{"compound": "LaCuAu2", "space_group": "Cmcm", "method": "DFT (PBEsol)", "volume per atom [A^3/atom]": 20.7}
{"compound": "NiHfP", "space_group": "No. 62", "method": "rev-vdW-DF2", "density of states within about 0.4 eV of the Fermi energy [states/eV per atom]": 0.492}
{"compound": "CoUBa2O6", "space_group": "No. 225", "method": "GAM", "total magnetic moment per atom [μB per atom]": 0.30}
{"compound": "K2B4BiPO12", "space_group": "P-1", "method": "DFT (PBEsol)", "average electron effective mass [mₑ]": 1.62}